DFT results

Crystal  Space group  System  Method  Remark  Mean density of states in a window of roughly ±0.4 eV centred on E$_{F}$ [states/eV per atom]
Hf$_{4}$CN$_{3}$  R$\bar{3}$m, No. 166  neutral hafnium vacancy (next to 3 C and 3 N), 32-site supercell  PBEsol  -  0.234
Pt$_{4}$Ge$_{3}$Si$_{3}$  P$\bar{6}$m2, No. 187  neutral germanium vacancy (7-fold site), 30-site supercell  PBE  -  0.335
HfZrSe$_{2}$Te$_{2}$  P$\bar{3}$m1, No. 164  neutral zirconium-on-hafnium antisite defect, 24-site supercell  r2SCAN+rVV10  -  0.222
Ag$_{3}$AsS$_{4}$  P$\bar{4}$3m, No. 215  bismuth replacing arsenic, 1/4 substitution  PBE  doubtful  0.322
Ta$_{2}$Mo$_{2}$CN  I$\bar{4}$m2, No. 119  tungsten replacing molybdenum, 1/10 substitution  PBEsol  -  0.450
CrB-type ThIr  -  gallium replacing iridium, 1/12 substitution  r²SCAN  doubtful: the average over energy may be far from the value at the Fermi level itself, and can even change the other way  0.576
Ga$_{4}$N$_{3}$As  Cm, No. 8  -  PBE  -  0.067
InGaPSb  P3m1, No. 156  neutral phosphorus vacancy, 36-site supercell  rSCAN  -  0.181
SiSn  P3m1, No. 156  -  PBE  -  0.162
α-SnO  P4/nmm, No. 129  fluorine replacing oxygen, 1/16 substitution  revPBE+D3(BJ)  -  0.066
BaPt$_{5}$  P6/mmm, No. 191  silver replacing platinum (6-fold site), Ag doping level: 3.33%  PBE  doubtful: the average over energy may be far from the value at the Fermi level itself, and can even change the other way  0.725
TaNb$_{3}$AsP$_{3}$  Cm, No. 8  neutral phosphorus-on-niobium antisite defect (site 1 of 3), 24-site supercell  r2SCAN+SOC  -  0.362